When hexagonal Ir2Sn3 (P63/mmc) is calculated with r²SCAN, harmonic, the min ω_opt(Γ) (r2SCAN, < 0 if imaginary) is 57 cm-1, the highest zone-centre mode frequency from r²SCAN, neglecting LO–TO splitting is 187 cm-1, the minimum r2SCAN phonon frequency at cell-doubling zone-boundary points (negative if imaginary) is 31 cm-1, the frequency of the leading phonon instability in r²SCAN (negative, 0 if no mode is unstable) is 0 cm-1, the phonon cutoff frequency from r2SCAN is 200 cm-1 and the average phonon frequency (r2SCAN) is 126 cm-1.

When the (112) surface of stannite Cu2HgGeTe4 (I-42m) is calculated with r²SCAN+rVV10, the surface energy is 0.48 J/m^2.

When a (001)-oriented orthorhombic Ca3Au2Bi2 surface (Immm) is calculated with r²SCAN+rVV10, the work function φ is 3.24 eV.

We ran HSE on chalcopyrite CuGaS2 and found that its hole Fermi surface complexity factor (HSE06) is 1.0, its smallest principal hole effective mass (HSE06) is 0.68 mₑ, its largest principal hole effective mass (HSE06) is 0.98 mₑ, its minimum vertical separation between the two highest valence bands near the VBM (HSE06) is 0.06 eV, its assured HSE06 complexity factor for holes is 1.0 and its assured hole density-of-states effective mass (HSE06) is 0.88 mₑ.